First-principles data

Task: estimate the r2SCAN+rVV10 result for cubic La3SiBr3 (I4_132).
Answer: theoretical band gap 0.00 eV

Q: What does r2SCAN+U give for Rb2CuZnF6 (Pmmm)?
A: The average Bader volume of Rb is 21.3 Å^3, the average Bader volume of Cu is 8.9 Å^3, the average Bader volume of Zn is 8.4 Å^3 and the average Bader volume of F is 13.0 Å^3.